DFT results

| crystal | symmetry | method | result |
|---|---|---|---|
| HfMn4Ge6 | Fmm2 | DFT (r2SCAN) | average volume per atom 16 Å³/atom |
| SrBi2Al2O7 | R32 | r²SCAN shifted to the HSE06 gap | ordinary refractive index at 589 nm 1.95; refractive index along the c axis at 589 nm 1.85 |
| Nb4NiSi | I422, No. 97 | DFT (r2SCAN) | EFG tensor eigenvalue Vzz for Nb 5.26 ×10²¹ V/m²; η of the EFG at Nb 0.65; magnitude of the Nb quadrupole coupling constant 40.7 MHz; highest ν_NQR(Nb) 6.54 MHz; EFG tensor eigenvalue Vzz for Ni 1.20 ×10²¹ V/m²; η of the EFG at Ni 0.00 |
| Pt2Ga3 | P-3m1, No. 164 | DFT (r2SCAN) | electronic DOS at the Fermi energy 0.25 per eV per atom |